Computed values

1. Hf3TiO8 [P-43m, #215], neutral native titanium interstitial, 24-atom cell, from the pure elements: PBEsol E_f 1.56 eV
2. iron(II) diphosphate [P21/c, #14]: TASK maximum site-projected spin moment 3.746 μB
3. wurtzite cadmium(II) telluride [P63mc, #186], substitutional vanadium impurity at the cadmium site, 1 in 18: RS-DDH net spin magnetization integrated over the cell 3 μB, maximum site-projected spin moment 2.590 μB
4. Sr2Ni3RuGe4 [C222, #21]: SOGGA mean atomic volume 17.4 A^3/atom
5. V5RuFe4 [P4/mmm, #123], (110) surface plane, 8.1 Å film: PBEsol surface energy 2.67 J/m2
6. potassium lutetium double tungstate [C2/c, #15]: HSE06 calculated max. energy gap near EF 5.063 eV, calculated E_LUMO − E_HOMO 5.063 eV
7. CdHgTe2, substitutional gallium impurity at the mercury site in a sheet, 1 in 8: AM05 (remark: doubtful) workfunction 4.08 eV
8. MgScIr4Ga2 [P4/mmm, #123], substitutional tin impurity at the gallium site (site 2 of 2), 12.5% Sn: LDA N(E) within ~0.4 eV of EF 0.184 states/eV per atom
9. La2Ir4CuP3 [P-4m2, #115], substitutional antimony impurity at the phosphorus site (5-fold site), 1 in 9: PBEsol substitution energy E_sub 1.30 eV
10. AcBr2I [Cmcm, #63], neutral native bromine interstitial, 24-atom cell, from the pure elements: r²SCAN+D3(BJ) (remark: doubtful) E_f 1.57 eV
11. Sc2InAlC [P4/mmm, #123], substitutional gallium impurity at the indium site, 1 in 6: HSE06 N(E) within ~0.4 eV of EF 0.159 states/eV per atom
12. NiCuAl4 [P-3m1, #164], neutral copper vacancy, 24-atom cell, from the pure elements: r2SCAN E_f 1.01 eV
13. V2MoSi2 [P4/mbm, #127]: r2SCAN calculated density 6.294 g/cm³, nearest-neighbor distance averaged over all atoms 2.432 Å, lattice constant a 6.436 Å, cell parameter along the c axis 3.236 Å, mean bond length at the V site for 6-fold coordination 2.497 Å
14. Pb3SnS4 [R-3m, #166], (10-10) surface plane, 4.8 Å film: HSE06 ionisation energy 5.20 eV
15. Y3Sc2In3N8 [Cm], neutral Y-on-In antisite (site 3 of 3), 32-atom cell, from the pure elements: r2SCAN E_f -3.92 eV
16. BaScAu [P4/nmm, #129], (100) surface plane, 12.0 Å film: PBEsol N(E) within ~0.2 eV of EF 1.511 states/eV per atom
17. Zr2NiAu3Al2 [P3m1], neutral Zr vacancy (next to 6 Al, 7 Au and 1 Ni), 32-atom cell, from the pure elements: LDA (remark: doubtful: it includes the strain energy of another functional's geometry) E_f 3.08 eV
18. sodium titanium disulfide, film, in (11-20) orientation,, about 10 Å thick, with Li for the outermost Na: r2SCAN maximum site-projected spin moment 0.725 μB
19. Ni3Fe [P4/mmm], (110) surface, 7.0 Å film: r2SCAN surface energy 2.48 J/m2
20. Fe5C2 [C2/c]: PBEsol min. internuclear distance 1.922 Å
21. ScNi5Ga7 [C2], neutral Ga vacancy (next to 7 Ga, 6 Ni and 1 Sc), 26-atom cell: r2SCAN average outward breathing displacement of the defect's nearest neighbours -0.043 Å, maximum change in position of a host atom 1.188 Å
22. Mo12IrNiAl2 [Pmm2, #25], neutral interstitial nitrogen, 32-atom cell, from the pure elements: r²SCAN+SOC (remark: doubtful: it includes the strain energy of another functional's geometry) E_f 0.72 eV
23. Cu4MnTe4 [I-42m, #121], (001) surface plane, 5.9 Å film: BEEF-vdW N(E) within ~0.2 eV of EF 0.607 states/eV per atom, spin polarisation in the vicinity of the Fermi level 39.03 %, maximum site-projected spin moment 3.615 μB
24. anhydrous calcium sulfate [I41/a, #88], substitutional indium impurity at the calcium site, 1 in 8: TASK net spin magnetization integrated over the cell 1.01 μB, maximum site-projected spin moment 0.543 μB
25. Sr2Pt2In [C2/c, #15], (010) surface plane, 8.9 Å film: PBEsol workfunction 3.12 eV
26. ScTaS4 [P2/m, #10], 2D form, 3 layers: rev-vdW-DF2 electron affinity (EA) 6.17 eV
27. TiSn4Se10, 2D form: r2SCAN ionisation energy 6.09 eV
28. LaAlGe2 [Cmcm, #63], (001) surface plane, 11.8 Å film: HSE06 N(E) within ~0.2 eV of EF 0.356 states/eV per atom
29. Al5P3As2 [Cm, #8], (010) surface plane, 3.9 Å film: WC electron affinity (EA) 3.61 eV
30. Ba4PbAt4 [C2/m, #12], (001) surface plane, 10.6 Å film: N12-SX calculated Eg 0.92 eV
31. RuBiSb [P21/c, #14], (110) surface plane, 8.7 Å film: PBEsol surface energy 1.29 J/m2
32. barium gallate [Fd-3m, #227]: MACE-MPA-0 (machine-learned potential) mean atomic volume 14.2 A^3/atom